Simulation summary

According to r²SCAN+rVV10, Pd2Bi (P-62m) has a density of states within about 0.4 eV of the Fermi level of 0.471 states/eV per atom.
At the AM05 level, Mn3MoCr2Fe6 (Immm) shows a density of states within about 0.4 eV of the Fermi level of 1.106 states/eV per atom, a spin polarisation near the Fermi level of 39.41 % and a largest spin moment on one atom of 2.343 μB.
At the optB88-vdW level, the neutral Hf vacancy (next to 3 C and 1 N) in Hf8C3N2 (C2/m) (cell size N_atoms = 26) shows a density of states within about 0.4 eV of the Fermi level of 0.407 states/eV per atom.
At the BEEF-vdW level, Pt-site Ag in Al2Cu2PtRhTi2 (P-4m2) (site fraction 1/4) shows a density of states within about 0.4 eV of the Fermi level of 0.547 states/eV per atom.
According to r²SCAN, ordered Ta0.5Nb0.5Ru3 (I4/mmm) has a density of states within about 0.4 eV of the Fermi level of 1.068 states/eV per atom.
At the rVV10 level, Zr-site Cu in 1T-ZrTe2 (P-3m1) (site fraction 1/9) shows a density of states within about 0.4 eV of the Fermi level of 0.401 states/eV per atom.
At the SOGGA level, GaAgSc (P-6m2) shows a density of states within about 0.4 eV of the Fermi level of 0.652 states/eV per atom.
At the PBEsol level, InZr3N (Cmcm) shows a density of states within about 0.4 eV of the Fermi level of 0.599 states/eV per atom.
At the LDA (VWN) level, B2 AlRu (Pm-3m) shows a density of states within about 0.4 eV of the Fermi level of 0.765 states/eV per atom.
At the PBEsol level, Al6AgIn5Ti4 (Fmmm) shows a density of states within about 0.4 eV of the Fermi level of 0.550 states/eV per atom and an energy of mixing from Ti2Ag3Al3 and Ti2In3Al3 in the Pmmm structure of -48.03 meV/atom.
At the mTASK level, Pd-site In (site 2 of 4) in Au2Pd9Pt (P4/mmm) (site fraction 1/18) shows a density of states within about 0.4 eV of the Fermi level of 1.164 states/eV per atom.
At the r²SCAN level, Y6PSb5 (C2/m) shows a density of states within about 0.4 eV of the Fermi level of 0.126 states/eV per atom.
According to r²SCAN, C-site O in rock salt ThC (Fm-3m) (site fraction 1/16) has a density of states within about 0.4 eV of the Fermi level of 0.404 states/eV per atom.
At the HSE12 level, C-site Si (6-fold site) in CrUC2 (Pnma) (site fraction 1/16) shows a density of states within about 0.4 eV of the Fermi level of 0.364 states/eV per atom.
According to PBEsol, Pt-site Zn in Cu2PtFe (I-4m2) (site fraction 1/8) has a density of states within about 0.4 eV of the Fermi level of 0.728 states/eV per atom, a spin polarisation near the Fermi level of -56.95 %, a net spin moment of the cell of 25.81 μB and a largest spin moment on one atom of 2.928 μB.
According to r²SCAN+SOC, the neutral Pt vacancy (site 1 of 4) in Pd2Pt9Ti (P4/mmm) (cell size N_atoms = 24) has a density of states within about 0.4 eV of the Fermi level of 1.012 states/eV per atom.